Q: What does PBEsol ΔSCF on r²SCAN geometries give for a substitutional beryllium impurity at the indium site adjacent to a phosphorus-on-indium antisite in ZB InP (charge -1, atom: P with 4 P at 2.29 to 2.85 Å, part of the defect) (remark: such values missed their lab check, which had only other elements; one k-point can split like atoms by about 0.3 eV)?
A: The P 2p XPS chemical shift relative to the defect-free host is 1.20 eV.